DFT results

Compound; Space group; Theory; Result
rhombohedral Ba5Al9; R-3m; r²SCAN; "ratio of the second-greatest to the greatest of the three principal plasma energies 1; share of sunlight that a flat surface absorbs 43 %; transmittance of daylight through a film 10 nm thick 21 %; plasmonic quality −ε1/ε2 at 800 nm 0.00; reflectance at 800 nm 54 %; contrast of the reflectance between polarisations at 800 nm 6 points"
tetragonal Mn8Co; I4/mmm; r²SCAN; "ratio of the second-greatest to the greatest of the three principal plasma energies 0.81; share of sunlight that a flat surface absorbs 47 %; transmittance of daylight through a film 10 nm thick 33 %; plasmonic quality −ε1/ε2 at 250 nm 0.348; reflectance at 250 nm 51 %; contrast of the reflectance between polarisations at 250 nm 1 points"